r2SCAN meta-GGA run on ZrGe2O6 (P-31m) finished: surface V_O formation energy = 3.43 eV
r2SCAN meta-GGA run on V15Si8O52(AsO4) (R3, no. 146) finished: crystallographic density D_x = 3.04 g/cm3, formation energy with respect to competing phases = 62 meV/atom, cohesive energy = 5.89 eV atom⁻¹